When AgCu2GaSe4 [I-42m] is calculated with DFT (r2SCAN), the atomic volume is 22.4 Å³/atom.